First-principles data

| Crystal | Case | Functional | Remark | Result |
|---|---|---|---|---|
| ferromagnetic Ni(100) slab with one Mg-for-Ni substitution 3.4 Å below the surface | - | rev-vdW-DF2 | this method missed its lab check on pure metals | formation energy of substitutional Mg on the Ni site, referenced to solid Mg and ferromagnetic solid Ni -0.17 eV; segregation energy ΔE_seg referenced to a like site 5.2 Å beneath the surface (negative values favour this site) 0.02 eV |
| Li at an W site in a-W2C | avg. over sites | r²SCAN | not checked against measurements; a learned potential made the glass | energy of substitution with Li and W chemical potentials taken from the bulk elements -0.32 eV |
| Zn at an W site in a-Ru46W28N26 | avg. over sites | r²SCAN | not checked against measurements; a learned potential made the glass; only 2 sites gave a value | energy of substitution with Zn and W chemical potentials taken from the bulk elements 0.91 eV |
| one gallium atom incorporated on the cobalt sublattice of CoSi2 at 1.9 Å below the Co/Si-terminated (110) face | - | BEEF-vdW on rescaled rev-vdW-DF2 geometries | the same calculation in rev-vdW-DF2 missed its lab check on pure metals; metastable, as a structure with a displaced host atom lies lower | incorporation energy of Ga in place of Co (Ga supplied by gaseous GaH3 minus 3/2 H2, removed atom added to the ferromagnetic Co crystal) 0.87 eV; segregation energy ΔE_seg referenced to a like site 3.8 Å beneath the surface (negative values favour this site) -0.13 eV |
| one iodine atom incorporated on the silicon sublattice of TiSi at 5.0 Å below the Si/Ti-terminated (210) face | lattice constants b < c < a | r2SCAN+rVV10 on rescaled rev-vdW-DF2 geometries | the same calculation in rev-vdW-DF2 missed its lab check on pure metals | substitution energy of I for Si (I referenced to gas-phase HI minus ½ H2, Si to solid Si) 4.08 eV |
| Sn_Ti defect at a depth of 4.6 Å in Si/Ti-terminated C54-TiSi2(131) | c > b > a cell setting | BEEF-vdW on rescaled rev-vdW-DF2 geometries | the same calculation in rev-vdW-DF2 missed its lab check on pure metals | substitutional defect formation energy with chemical potentials from solid α-Sn and solid Ti 4.26 eV |
| P substituting for one Si atom at a depth of 2.1 Å in Sc-terminated ScSi(010) | c shortest, b longest axis (c < a < b) | RPBE on rescaled rev-vdW-DF2 geometries | the same calculation in rev-vdW-DF2 missed its lab check on pure metals; run without spin, though it may be magnetic | energy change on replacing one silicon atom with phosphorus drawn from gaseous PH3 less 3/2 H2, the removed atom going to solid silicon -0.38 eV |
| Rh in place of one Ru atom 4.6 Å below the Ru(10-10) surface | - | rev-vdW-DF2 | this method missed its lab check on pure metals | substitution energy E_sub (Rh on the Ru site, elemental solid reference states) -0.06 eV |
| Zn substituting for one Zr atom at a depth of 4.6 Å in Si-terminated ZrSi2(021) | axes c < a < b, Zn relaxes off the site | RPBE on rescaled rev-vdW-DF2 geometries | the same calculation in rev-vdW-DF2 missed its lab check on pure metals | substitution energy E_sub (Zn on the Zr site, elemental solid reference states) 3.88 eV |
| Ag on Ru's site in amorphous Ru46W28N26 | mean over sites | r²SCAN | not checked against measurements; a learned potential made the glass; only 2 sites gave a value | energy of substitution with Ag and Ru chemical potentials taken from the bulk elements 1.12 eV |
| Bi at an Zr site in a-ZrB2 | avg. over sites | PBEsol on r2SCAN geometries | not checked against measurements; a learned potential made the glass | energy of substitution with Bi and Zr chemical potentials taken from the bulk elements 4.60 eV |
| Zn substituted for one N atom 2.4 Å below the N-terminated ε-TaN(10-11) surface | - | rev-vdW-DF2 | this method missed its lab check on pure metals | replacement energy of N by Zn, with solid Zn as the Zn source and gaseous NH3 minus 3/2 H2 as the N reservoir 6.46 eV; segregation energy ΔE_seg referenced to a like site 4.8 Å beneath the surface (negative values favour this site) -0.98 eV |
| Zr at an Hf site in a-Hf41Si11N48 | avg. over sites | RPBE on r2SCAN geometries | not checked against measurements; a learned potential made the glass | energy of substitution with Zr and Hf chemical potentials taken from the bulk elements -0.09 eV |
| single Sc_Ir defect on a site 2.2 Å under the stepped (211) surface of Ir | - | rev-vdW-DF2 | this method missed its lab check on pure metals | substitution energy E_sub (Sc on the Ir site, elemental solid reference states) -2.57 eV; segregation energy ΔE_seg referenced to a like site 4.6 Å beneath the surface (negative values favour this site) -0.59 eV |
| Zn on Ni's site in amorphous Ni50Ta50 | mean over sites | RPBE on r2SCAN geometries | not checked against measurements; a learned potential made the glass; only 2 sites gave a value | energy of substitution with Zn and Ni chemical potentials taken from the bulk elements 0.63 eV |
| Mg in place of one Si atom in the top plane of the Ni/Si-terminated NiSi(010) surface | axes b < a < c | r2SCAN+rVV10 on rescaled rev-vdW-DF2 geometries | the same calculation in rev-vdW-DF2 missed its lab check on pure metals | substitution energy E_sub (Mg on the Si site, elemental solid reference states) -0.33 eV; segregation energy ΔE_seg referenced to a like site 5.0 Å beneath the surface (negative values favour this site) -1.17 eV |
| La at an W site in a-W39Si23N38 | avg. over sites | r²SCAN | not checked against measurements; a learned potential made the glass | energy of substitution with La and W chemical potentials taken from the bulk elements -0.17 eV |
| Pd in place of one Al atom in the top plane of the Al-terminated γ-TiAl(110) surface | indices of the four-atom cell | BEEF-vdW on rescaled rev-vdW-DF2 geometries | the same calculation in rev-vdW-DF2 missed its lab check on pure metals | substitution energy E_sub (Pd on the Al site, elemental solid reference states) -0.56 eV; segregation energy ΔE_seg referenced to a like site 5.5 Å beneath the surface (negative values favour this site) -0.36 eV |
| Si at an W site in a-W64B20N16 | avg. over sites | PBEsol on r2SCAN geometries | not checked against measurements; a learned potential made the glass | energy of substitution with Si and W chemical potentials taken from the bulk elements 0.28 eV |
| Au on Ta's site in amorphous Ni50Ta50 | mean over sites | RPBE on r2SCAN geometries | not checked against measurements; a learned potential made the glass; only 2 sites gave a value | energy of substitution with Au and Ta chemical potentials taken from the bulk elements 0.03 eV |
| Mo_Al in NiAl(100) (Al termination, depth 2.9 Å) | - | BEEF-vdW on rescaled rev-vdW-DF2 geometries | the same calculation in rev-vdW-DF2 missed its lab check on pure metals; the clean slab may be magnetic | substitution energy E_sub (Mo on the Al site, elemental solid reference states) 2.18 eV |
| one niobium atom incorporated on the silicon sublattice of Ti5Si3 at 2.6 Å below the Si/Ti-terminated (0001) face | - | r2SCAN+rVV10 on rescaled rev-vdW-DF2 geometries | the same calculation in rev-vdW-DF2 missed its lab check on pure metals; the slab may have a lower magnetic state | substitution energy E_sub (Nb on the Si site, elemental solid reference states) 3.24 eV; segregation energy ΔE_seg referenced to a like site 5.1 Å beneath the surface (negative values favour this site) -0.33 eV |